monoclinic Sr₂Pd₃Au₃Ga₂ [C2/m] | HSE06 (remark: doubtful: it includes the strain energy of another functional's geometry) | mixing energy relative to SrAu₃Ga and SrPd₃Ga in the P4/nmm structure -8.351 meV per atom